A metal with a share of the trapped electrons at an O vacancy holding one H (charge -1; with two electrons trapped on metals) in In-Zn-O in the amorphous phase (In:Zn at. ratio 1:3) was studied in DFT-r2SCAN (remark: such values missed their lab check; a learned potential made the glass; most sites may ionize in a larger cell; some sites include a lasting rearrangement of the glass; most sites are probably less stable than at charge +1), where its mean absolute ⁶⁷Zn quadrupolar coupling constant C_Q over 10 sites where that atom is Zn equals 27.8 MHz, its smallest absolute ⁶⁷Zn NQCC (C_Q) of 10 sites with Zn in that position equals 14.5 MHz, its largest absolute ⁶⁷Zn quadrupole coupling constant C_Q among 10 sites occupied by Zn equals 44.2 MHz, its 1σ spread in the magnitude of C_Q(⁶⁷Zn) across 10 Zn sites equals 11.4 MHz, its size of the quadrupole coupling C_Q of ⁶⁷Zn (mean over the 4 sites where it's bonded to 2 O) equals 40.0 MHz and its size of the quadrupole coupling C_Q of ⁶⁷Zn (mean over the 6 sites where it's bonded to 3 O) equals 19.6 MHz. Within r²SCAN+rVV10, the polar orthorhombic Pca21 phase of HfO₂ in which aluminum replaces 12.5% of the cations, filling consecutive cation planes normal to c one at a time, and 3.12% of the oxygen atoms are removed for charge balance (cell and ions relaxed to zero stress, Hf₂₈Al₄O₆₂ cell, single-domain state, 1 along the long axis, 3 along P measured from the fluorite phase) (remark: not checked against measurements) is found to have an effective piezoelectric coefficient d33,f of a clamped film along c of -2.86 pm/V.